Calculated properties

V_O defect in amorphous Ga-Zn oxide, Ga/Zn = 1/2, 156-atom sample no. 3 | HSE06 (relaxed in HSE06) (remark: a learned potential made the glass; not checked against measurements; the RPA puts such levels lower in energy) | thermodynamic (+2/0) level measured downwards from the conduction band minimum, with the site optimized separately for each charge state: 0.32 eV